Calculated properties

BeCd2ZnSe4 [R3m, #160], at the lattice parameters of BeCd2ZnS4 | r2SCAN | computed bandgap energy 1.75 eV
Rb3ScBr6 [R-3, #148] | r2SCAN | average volume per atom 38.7 Å³/atom
BaSrI2Cl2 [R3m] | PBEsol | orientationally averaged electronic relative permittivity εr,∞ 3.487 | static refractive index n(0) averaged over directions 1.867 | signed birefringence (nε − nω) -0.008
CrRh [Pmma], at 6 GPa | BLYP | average volume per atom 13.1 Å³/atom
MoRh2Zn [P4/mmm, #123] | vdW-DF2 | softest optical mode frequency at q = 0 (negative if unstable) 113.5 cm-1
Ga3B2P3Sb2 [R3m, #160], +1% (0001) biaxial strain, out-of-plane dimension fixed | r2SCAN | softest optical mode frequency at q = 0 (negative if unstable) 43.73 cm-1
InAl5N4As2 [R3, #146], (0001) biaxial strain, ε = +1.6% | HSE06 | computed min. direct gap 2.386 eV
ZnHg3SSeTe2 [Cm, #8] | PET-OMAD-S (machine-learned potential) | isotropic aggregate VS 1.415 km/s | Debye temperature ΘD from the average sound velocity 154.5 K
RhAuCuZn [Pmmm, #47] | HSE06 (remark: doubtful: it includes the strain energy of another functional's geometry) | formation energy -0.24 eV atom⁻¹
GaIn4P2As3 [I-4m2, #119] | PBEsol | elastic tensor component C44 39.59 GPa | νH 0.289 | Vickers hardness (empirical model) 4.604 GPa | longitudinal sound speed in the polycrystalline material 4.428 km/s | isotropic aggregate VS 2.413 km/s | Debye temperature ΘD from the average sound velocity 271.0 K
CsKC8N6 [Cm, #8] | AM05 | computed bandgap energy 3.48 eV
Cd2SnS2Te [P3m1, #156] | r2SCAN | formation energy -0.50 eV atom⁻¹
rhombohedral Se [R-3], at 4 GPa | HSE06+D3 | volumetric change -21.39 %
Ge2NiCl6 [P-3, #147] | rVV10 (remark: without LO-TO splitting) | maximum zone-center phonon frequency (no LO-TO splitting) 266 cm-1
MoTiCN [R3m], at 7.5 GPa | PET-OMat-S (machine-learned potential) (remark: without LO-TO splitting) | maximum zone-center phonon frequency (no LO-TO splitting) 684 cm-1
RbHS [Cmc21], at 3 GPa | r2SCAN | softest optical mode frequency at q = 0 (negative if unstable) 31.94 cm-1 | orientationally averaged electronic relative permittivity εr,∞ 3.125 | static refractive index n(0) averaged over directions 1.768
Li2TlPO4 [I-42m] | RPA@r2SCAN | formation energy -2.16 eV atom⁻¹
Au4Sn3 [I4/mmm] | PBEsol (remark: without LO-TO splitting) | maximum zone-center phonon frequency (no LO-TO splitting) 122 cm-1
Pb3SnS4 [R-3m, #166] | HSE06 | average volume per atom 26.1 Å³/atom
In3BP4 [Amm2, #38] | PBEsol+SOC (remark: doubtful: the gap is so narrow that the bands may be crossed or inverted) | computed min. direct gap 0.090 eV
BaPdLiGa [R3m, #160], at the lattice parameters of BaPdCuGa | HSE06 (remark: without LO-TO splitting) | maximum zone-center phonon frequency (no LO-TO splitting) 387 cm-1
VSb2 [I4/mcm] | r2SCAN+D3(BJ) | D(E) averaged from about 0.2 eV below to about 0.2 eV above EF 0.695 states/eV per atom
Ga3BP3Bi [Amm2, #38] | HSE06 | computed min. direct gap 1.077 eV
Mg2STe [R3m, #160] | PBEsol+D3 | computed bandgap energy 1.50 eV